organosilicate glass (SiCOH) with CH2 as a quarter of its bridges (modelled as Si32C16O48H32), reaction Si-O + HF → Si-F + H-O of one molecule with one Si-O bond, at one 1.63 Å bond picked for a low transition state, with the attacked Si bonded to 3 O and 1 C, and the leaving O to 2 Si at an angle of 138° to the bond; PBE0-D3(BJ) on r2SCAN+rVV10 geometries (remark: the same calculation in r2SCAN+rVV10 missed its lab check on reaction energies; the glass is a bond-switching model); reaction energy ΔE referenced to the isolated molecule and the bare glass, negative if favorable: -0.40 eV